According to r2SCAN, trigonal Eu2H2S [P-3m1, trigonal] has a share of the equilibrium shape on {0001} of 16 %.

According to PBEsol, Ge3Sn strained by −1.2% and capped with Al4As3Sb, anion layer first has a size of the barrier's strain of 0.428 %.

According to PBEsol, the AlIn3As4-on-AlGa3Sb4 stack (AlGa3Sb4 strain −0.5%, cation-first sequence) has a size of the barrier's strain of 1.82 %.

According to r2SCAN+rVV10, tetragonal lithium zinc tin oxide (Li2ZnSnO4) [I-4, tetragonal] has a theoretical band gap of 2.43 eV.